amorphous gallium zinc oxide with an atomic Ga:Zn ratio of 1:2, Ga atom (bonded to 5 O at 1.86 to 2.04 Å), defect-free, melt-quenched sample 6 / r²SCAN with semicore states (remark: such values missed their lab check; a learned potential made the glass; the sign means little, as η is near 1) / quadrupole coupling C_Q of ⁷¹Ga -9.2 MHz